Calculated properties

reaction Cu(P(CH3)3)(acac)* + H* → Cu(P(CH3)3)* + Hacac* on Al/Cu-terminated η2-CuAl(001) (axes b < c < a), Hacac: acetylacetone (enol), acac: acetylacetonate by harmonic transition-state theory on RPBE//rev-vdW-DF2 (remark: the path's real top is probably higher; only an estimate, as no saddle converged) -> log10 of the forward reaction rate per site in s⁻¹ at unit coverages and 200 °C -2.5, log10 of the forward reaction rate per site in s⁻¹ at unit coverages and 300 °C 0.2, log10 of the forward reaction rate per site in s⁻¹ at unit coverages and 400 °C 2.1, log10 of the reverse rate constant in s⁻¹ at 300 °C, per site at unit coverages -0.7
the reaction Ir(acac)3* → Ir(acac)2* + acac* on Ir(211) precovered with 2.2 B per nm², 1.82 nm² cell, acac: acetylacetonate by harmonic transition-state theory on rev-vdW-DF2 (remark: this method missed its lab check on clean surfaces' barriers; DFT didn't follow the whole path; may be too fast, as any rise to the separated fragments isn't counted) -> log10 of the rate constant of the forward reaction in s⁻¹ at 200 °C 5.6, log10 of the rate constant of the forward reaction in s⁻¹ at 300 °C 6.7, log10 of the rate constant of the forward reaction in s⁻¹ at 400 °C 7.5, common logarithm of the reaction probability per molecule striking the surface from the gas at 300 °C 0.0
reaction Ti(CH₃)Cl₃* + SiH₃* → Ti(CH₃)Cl₂* + SiH₃Cl* on the Si/Ti-terminated Ti₅Si₃(0001) surface by harmonic transition-state theory on RPBE//rev-vdW-DF2 (remark: the program warned about an electronic state; a lower minimum lies just before the saddle; no saddle was found on the path) -> log10 of the forward reaction rate per site in s⁻¹ at unit coverages and 200 °C 1.5, log10 of the forward reaction rate per site in s⁻¹ at unit coverages and 300 °C 3.8, log10 of the forward reaction rate per site in s⁻¹ at unit coverages and 400 °C 5.4
reaction Al(CH3CH(CH2)CH3)(Me-amd)* → Al(CH3CH(CH2)CH3)* + Me-amd* on Al-terminated Ni2Al3(10-11), Me-amd: N,N'-dimethylacetamidinate by harmonic transition-state theory on r2SCAN+rVV10//rev-vdW-DF2 (remark: the same calculation in rev-vdW-DF2 missed its lab check on barriers; DFT didn't follow the whole path) -> log10 of the rate constant of the forward reaction in s⁻¹ at 200 °C 3.8, log10 of the rate constant of the forward reaction in s⁻¹ at 300 °C 5.6, log10 of the rate constant of the forward reaction in s⁻¹ at 400 °C 6.9, log10 of the reverse rate constant in s⁻¹ at 300 °C, per site at unit coverages 3.9
AlH(CH₃)₂* → AlH(CH₃)* + CH₃* on Al-terminated Al₃Ta(110) with 8.6 CH₃ nm⁻² preadsorbed, 1.4 nm² surface supercell by harmonic transition-state theory on RPBE//rev-vdW-DF2 (remark: an adsorbed state may be short-lived; the layer has a lower arrangement that the search missed; the surface itself rearranges; the layer rearranges into a higher form than its reference, and a lower one may exist; only an estimate, as no saddle converged; may be too fast, as any rise to the separated fragments isn't counted; a reactant or product has no intact minimum) -> log10 of the rate constant of the forward reaction in s⁻¹ at 200 °C -9.1, log10 of the rate constant of the forward reaction in s⁻¹ at 300 °C -5.9, log10 of the rate constant of the forward reaction in s⁻¹ at 400 °C -3.6
reaction WO₂Cl₂* + H* → WO₂Cl* + HCl* on Si-terminated tetragonal WSi₂(112) precovered with 7.2 H per nm², 1.24 nm² surface supercell by harmonic transition-state theory on RPBE//rev-vdW-DF2 (remark: the layer rearranges into a higher form than its reference, and a lower one may exist; may be too fast, as any rise to the separated fragments isn't counted) -> log10 of the forward reaction rate per site in s⁻¹ at unit coverages and 200 °C -3.5, log10 of the forward reaction rate per site in s⁻¹ at unit coverages and 300 °C -0.5, log10 of the forward reaction rate per site in s⁻¹ at unit coverages and 400 °C 1.6
reaction RhCp(CO)2* → Rh(cyclo[CCHCHCHCH])(CO)2* + H* on Rh(211) precovered with 1.7 (Cp) per nm², 1.78 nm² surface supercell by harmonic transition-state theory on RPBE//rev-vdW-DF2 (remark: the layer rearranges into a higher form than its reference, and a lower one may exist; an adsorbate's ring lies on the surface, and has nearly left its metal; the search may have missed a lower arrangement of the layer; the barrier may be too low, as DFT didn't follow the whole path; DFT didn't follow the whole path; the saddle is mainly another motion than the bond's breaking; may be too fast, as any rise to the separated fragments isn't counted) -> log10 of the rate constant of the forward reaction in s⁻¹ at 200 °C 6.0, log10 of the rate constant of the forward reaction in s⁻¹ at 300 °C 7.3, log10 of the rate constant of the forward reaction in s⁻¹ at 400 °C 8.3
reaction chd* → cyclo[CH2CHCHCHCHCH]* + H* on Mo(110) precovered with 1.1 PhMe per nm², 1.75 nm² cell, chd: 1,3-cyclohexadiene by harmonic transition-state theory on optB88-vdW//rev-vdW-DF2 (remark: the same calculation in rev-vdW-DF2 missed its lab check on clean surfaces' barriers; may be too fast, as any rise to the separated fragments isn't counted) -> log10 of the rate constant of the forward reaction in s⁻¹ at 200 °C 11.5, log10 of the rate constant of the forward reaction in s⁻¹ at 300 °C 11.8, log10 of the rate constant of the forward reaction in s⁻¹ at 400 °C 12.1
dissociation of adsorbed Si₂H₆ into adsorbed SiH₃SiH₂ and H on the Cl-covered, Si-terminated NiSi₂(111) surface (9.5 Cl nm⁻²), 1.15 nm² surface supercell by harmonic transition-state theory on optB88-vdW//rev-vdW-DF2 (remark: the same calculation in rev-vdW-DF2 missed its lab check on clean surfaces' barriers; the surface itself rearranges; the layer rearranges into a higher form than its reference, and a lower one may exist) -> log10 of the rate constant of the forward reaction in s⁻¹ at 200 °C -5.6, log10 of the rate constant of the forward reaction in s⁻¹ at 300 °C -2.6, log10 of the rate constant of the forward reaction in s⁻¹ at 400 °C -0.5, log10 of the reverse rate constant in s⁻¹ at 300 °C, per site at unit coverages 5.3, log10(sr) at 300 °C, with sr the reactive sticking coefficient without blocking by the layer -14.4
the reaction CH2NH* → CH2N* + H* on Al-terminated D023-ZrAl3(110) by harmonic transition-state theory on rev-vdW-DF2 (remark: this method missed its lab check on barriers) -> log10 of the rate constant of the forward reaction in s⁻¹ at 200 °C 3.6, log10 of the rate constant of the forward reaction in s⁻¹ at 300 °C 5.3, log10 of the rate constant of the forward reaction in s⁻¹ at 400 °C 6.5, log10 of the reverse rate constant in s⁻¹ at 300 °C, per site at unit coverages -0.4, common logarithm of the reaction probability per molecule striking the surface from the gas at 300 °C 0.0
reaction Ru(cymene)(chd)* + O* → Ru(chd)* + cyclo[C(CH(CH3)2)CH(O)CHC(CH3)CHCH]* on Ru(0001) precovered with 5.0 O per nm², 1.59 nm² cell, chd: 1,3-cyclohexadiene, cymene: p-cymene by harmonic transition-state theory on RPBE//rev-vdW-DF2 (remark: only an estimate, as no saddle converged; may be too fast, as any rise to the separated fragments isn't counted) -> log10 of the forward reaction rate per site in s⁻¹ at unit coverages and 200 °C -10.2, log10 of the forward reaction rate per site in s⁻¹ at unit coverages and 300 °C -6.3, log10 of the forward reaction rate per site in s⁻¹ at unit coverages and 400 °C -3.5
the reaction CH3CHCH2N(CH3)CH3* → CH3N(CH3)CH2CHCH2* + H* on Al/Cu-terminated θ-CuAl2(101) by harmonic transition-state theory on r2SCAN+rVV10//rev-vdW-DF2 (remark: the same calculation in rev-vdW-DF2 missed its lab check on barriers) -> log10 of the rate constant of the forward reaction in s⁻¹ at 200 °C -1.7, log10 of the rate constant of the forward reaction in s⁻¹ at 300 °C 0.8, log10 of the rate constant of the forward reaction in s⁻¹ at 400 °C 2.7, log10 of the reverse rate constant in s⁻¹ at 300 °C, per site at unit coverages -0.7
CoH(PF₃)₂(a) → CoH(PF₃)(a) + PF₃(a), CoSi₂(110), Co/Si termination by harmonic transition-state theory on optB88-vdW//rev-vdW-DF2 (remark: the same calculation in rev-vdW-DF2 missed its lab check on barriers) -> log10 of the rate constant of the forward reaction in s⁻¹ at 200 °C 5.3, log10 of the rate constant of the forward reaction in s⁻¹ at 300 °C 6.6, log10 of the rate constant of the forward reaction in s⁻¹ at 400 °C 7.6, log10 of the reverse rate constant in s⁻¹ at 300 °C, per site at unit coverages -0.2
conversion of adsorbed Hf(NH)F₄ and adsorbed hydrogen into adsorbed Hf(NH)F₃ and adsorbed HF on Hf/N-terminated HfN(100) by harmonic transition-state theory on rev-vdW-DF2 (remark: this method missed its lab check on barriers; freeing the products takes more than this barrier; only an estimate, as no saddle converged; a reactant or product has no intact minimum) -> log10 of the forward reaction rate per site in s⁻¹ at unit coverages and 200 °C -18.8, log10 of the forward reaction rate per site in s⁻¹ at unit coverages and 300 °C -13.2, log10 of the forward reaction rate per site in s⁻¹ at unit coverages and 400 °C -9.2
surface reaction SiClI_ads → SiCl_ads + I_ads on C54-type TiSi₂(131) terminated by both Si and Ti atoms (axis convention a < b < c) by harmonic transition-state theory on rev-vdW-DF2 (remark: this method missed its lab check on barriers; no saddle was found on the path; further bonds break past the saddle) -> log10 of the rate constant of the forward reaction in s⁻¹ at 200 °C 13.0, log10 of the rate constant of the forward reaction in s⁻¹ at 300 °C 13.1, log10 of the rate constant of the forward reaction in s⁻¹ at 400 °C 13.1, log10 of the reverse rate constant in s⁻¹ at 300 °C, per site at unit coverages 12.4
reaction Ru(tmm)(CO)3* → Ru(CH2C(CH)CH2)(CO)3* + H* on Al-terminated RuAl(100) precovered with 6.2 CH3 per nm², 1.61 nm² cell, tmm: trimethylenemethane by harmonic transition-state theory on optB88-vdW//rev-vdW-DF2 (remark: the same calculation in rev-vdW-DF2 missed its lab check on clean surfaces' barriers; the barrier may be too high, as the path starts above the reactants' lowest state; the barrier may be too low, as DFT didn't follow the whole path; may be too fast, as any rise to the separated fragments isn't counted) -> log10 of the rate constant of the forward reaction in s⁻¹ at 200 °C -4.0, log10 of the rate constant of the forward reaction in s⁻¹ at 300 °C -1.0, log10 of the rate constant of the forward reaction in s⁻¹ at 400 °C 1.2, log10(sr) at 300 °C, with sr the reactive sticking coefficient without blocking by the layer -12.0
*CCHCHCHCHC → *CCHCHCHCC + *H over Pt(111) by harmonic transition-state theory on RPBE//rev-vdW-DF2 -> log10 of the rate constant of the forward reaction in s⁻¹ at 200 °C -0.9, log10 of the rate constant of the forward reaction in s⁻¹ at 300 °C 1.5, log10 of the rate constant of the forward reaction in s⁻¹ at 400 °C 3.3, log10 of the reverse rate constant in s⁻¹ at 300 °C, per site at unit coverages 5.3
SiClF₂* → SiF₂* + Cl* on Si-terminated HfSi(210) (b < c < a) by harmonic transition-state theory on optB88-vdW//rev-vdW-DF2 (remark: the same calculation in rev-vdW-DF2 missed its lab check on barriers) -> log10 of the rate constant of the forward reaction in s⁻¹ at 200 °C 12.2, log10 of the rate constant of the forward reaction in s⁻¹ at 300 °C 12.3, log10 of the rate constant of the forward reaction in s⁻¹ at 400 °C 12.4, log10 of the reverse rate constant in s⁻¹ at 300 °C, per site at unit coverages 11.2
elementary step *SiH₂CH₃ → *SiHCH₃ + *H on the Ni/Si-terminated (010) facet of NiSi in the cell setting with b < a < c by harmonic transition-state theory on rev-vdW-DF2 (remark: this method missed its lab check on barriers; a bond is so stretched that an adsorbate may be little more than its pieces; the path may not begin at the reactant's pose; no saddle, as the path falls straight to the products) -> log10 of the rate constant of the forward reaction in s⁻¹ at 200 °C 12.3, log10 of the rate constant of the forward reaction in s⁻¹ at 300 °C 12.5, log10 of the rate constant of the forward reaction in s⁻¹ at 400 °C 12.6
elementary reaction MoO₂Br₂* → MoOBr₂* + O* on Si-terminated MoSi₂(112) (tetragonal phase) at a preadsorbed Si coverage of 16.9 nm⁻², 1.24 nm² surface supercell by harmonic transition-state theory on optB88-vdW//rev-vdW-DF2 (remark: the same calculation in rev-vdW-DF2 missed its lab check on clean surfaces' barriers; the surface itself rearranges; the layer rearranges into a lower form than its reference; the layer has a lower arrangement that the search missed; the barrier may be too high, as the path starts above the reactants' lowest state; counts from the reactant's rearranged layer; the top may be too high, as its layer is in a higher form than the reactant's; may be too fast, as any rise to the separated fragments isn't counted) -> log10 of the rate constant of the forward reaction in s⁻¹ at 200 °C 6.9, log10 of the rate constant of the forward reaction in s⁻¹ at 300 °C 7.9, log10 of the rate constant of the forward reaction in s⁻¹ at 400 °C 8.6
the reaction Ni(PF3)* → Ni* + PF3* on Ni-terminated δ-Ni2Si(100) (axes b < a < c) precovered with 1.9 PF3 per nm², 1.05 nm² cell by harmonic transition-state theory on r2SCAN+rVV10//rev-vdW-DF2 (remark: the same calculation in rev-vdW-DF2 missed its lab check on clean surfaces' barriers) -> log10 of the rate constant of the forward reaction in s⁻¹ at 200 °C 3.9, log10 of the rate constant of the forward reaction in s⁻¹ at 300 °C 5.4, log10 of the rate constant of the forward reaction in s⁻¹ at 400 °C 6.5, log10 of the reverse rate constant in s⁻¹ at 300 °C, per site at unit coverages 5.4
AlH₂F(a) → AlH₂(a) + F(a) on the Al-terminated (100) face of NiAl by harmonic transition-state theory on RPBE//rev-vdW-DF2 -> log10 of the rate constant of the forward reaction in s⁻¹ at 200 °C 6.6, log10 of the rate constant of the forward reaction in s⁻¹ at 300 °C 7.6, log10 of the rate constant of the forward reaction in s⁻¹ at 400 °C 8.3, log10 of the reverse rate constant in s⁻¹ at 300 °C, per site at unit coverages 5.7, common logarithm of the reaction probability per molecule striking the surface from the gas at 300 °C 0.0